Simulation summary

trigonal YGdCs₂S₄ (space group P3̄m1) was studied in r2SCAN+rVV10, where its average partial charge on cesium by Bader partitioning equals 0.78 e, its average partial charge on gadolinium by Bader partitioning equals 1.94 e, its average partial charge on yttrium by Bader partitioning equals 2.05 e and its average partial charge on sulfur by Bader partitioning equals -1.39 e.
Within r2SCAN, rhombohedral SnAg₈Ca₃ (space group R3m) is found to have an average partial charge on calcium by Bader partitioning of 1.38 e, an average partial charge on silver by Bader partitioning of -0.46 e and an average partial charge on tin by Bader partitioning of -0.43 e.
Cs2K3NaI6 (space group C2/m) was studied in r2SCAN+rVV10, where its average partial charge on cesium by Bader partitioning equals 0.80 e, its average partial charge on potassium by Bader partitioning equals 0.83 e, its average partial charge on sodium by Bader partitioning equals 0.89 e and its average partial charge on iodine by Bader partitioning equals -0.83 e.
Within r2SCAN, Hf2RuPt5 (space group Pbam) is found to have an average partial charge on hafnium by Bader partitioning of 1.93 e, an average partial charge on ruthenium by Bader partitioning of -0.24 e and an average partial charge on platinum by Bader partitioning of -0.73 e.